{"formula": "4H-SiC", "case": "interstitial gold atom, 4H polytype, charge 0, spin 1/2, about C1 symmetry, nucleus: Si with 4 C at 1.85 to 1.91 Å and 1 Si at 2.45 Å, 2.45 Å from the atom with the most spin", "xc": "DD-PBE0 on HSE06 geometries", "remark": "this charge is never the stable one; the isotropic part lacks core polarization", "isotropic ²⁹Si hyperfine coupling a [MHz]": -23.3, "axial ²⁹Si hyperfine coupling b (A∥ = a + 2b) [MHz]": -0.35}
{"formula": "Ga-Zn-O in the amorphous phase (Ga:Zn at. ratio 1:2)", "case": "O atom (bonded to 1 Ga and 3 Zn; 3.00 Å from the defect) at interstitial H (charge -1; as a hydroxyl; nearest metals Zn at 2.4 Å, Zn at 2.4 Å, Ga at 2.5 Å, Zn at 2.9 Å and Zn at 3.1 Å)", "xc": "r2SCAN", "remark": "not checked against measurements; a learned potential made the glass; metals trap two of the electrons, and in HSE06 such forms are almost never as stable as charge +1; includes a lasting rearrangement of the glass; without the cell's charged background, about 0.2 eV higher per unit of positive charge; with the core hole its sign may differ", "initial-state O 1s binding-energy shift (relative to its element's mean in the defect-free film) [eV]": -0.48, "initial-state O 1s binding-energy shift (relative to the same atom without the defect) [eV]": -0.07}